Computed values

formula & space group & system & lab value & theory & remark & result \\
\hline
HfWC & - & (11-20) film, thickness ~8 Å, Zr replacing the outermost Hf atoms & - & DFT (PBE) & - & workfunction 3.32 eV \\
Ti₂IrNiSi₂ & Pmn2₁, #31 & - & - & DFT-LDA & - & mean density of states in a window of roughly ±0.4 eV centred on EF 0.660 states/eV per atom \\
Ta₂NbC₃ & P-3m1, #164 & (10-10) surface plane, 8.2 Å thick film & - & DFT (PBEsol) & - & workfunction 4.27 eV \\
Rb₂PtC₂ & P-3m1, #164 & - & - & DFT (PBEsol) & doubtful: it includes the strain energy of another functional's geometry & enthalpy of formation -0.02 eV atom⁻¹ \\
Nb₄CN₂ & I4/mmm, #139 & - & - & PET-OMAD-S (machine-learned potential) & - & min. optical phonon freq. at Γ (imag. as negative) 132.0 cm-1 \\
cristobalite silicon dioxide & P4₁2₁2, #92 & (0 0 1) surface plane, 8.6 Å thick film & bulk SiO2 (phase not stated): band gap 9.0 eV (indirect) & DFT (PBE) & - & computed bandgap energy 3.91 eV \\
Ga3As2Sb & Imm2 & - & - & r2SCAN meta-GGA & - & lattice parameter a 4.118 Å; unit cell dimension b 12.35 Å; c lattice constant 5.820 Å; theoretical density 5.396 g/cm^3; mean nearest-neighbour (NN) spacing 2.484 Å; avg. distance from Ga to its 4 NNs 2.523 Å \\
cuprite-type argentous oxide & - & - & - & DFT (PBE) & doubtful & shear modulus (VRH average) 1.00 GPa; VRH-averaged elastic modulus E 2.97 GPa; elastic tensor component C11 72.34 GPa; elastic tensor component C12 69.10 GPa; elastic tensor component C44 0.71 GPa; Poisson's ratio (Voigt–Reuss–Hill average) 0.493 \\
molybdenum phosphide (MoP) & - & (11-20) film, thickness ~10 Å, Sb replacing the outermost P atoms & - & DFT (PBE) & - & mean density of states in a window of roughly ±0.2 eV centred on EF 0.785 states/eV per atom \\
HfZrTiSe₆ & P3m1, #156 & substitutional niobium on the hafnium site, sublattice concentration 1/4 & - & PBE+D3(BJ) & - & mean density of states in a window of roughly ±0.4 eV centred on EF 0.278 states/eV per atom \\
1H-CaAlSi & - & substitutional tin on the silicon site, sublattice concentration 1/8 & - & DFT (PBE) & - & mean density of states in a window of roughly ±0.4 eV centred on EF 0.359 states/eV per atom \\
CoMnP₂ & Pmn2₁, #31 & - & - & PET-OMat-S (machine-learned potential) & - & incompressibility 172 GPa \\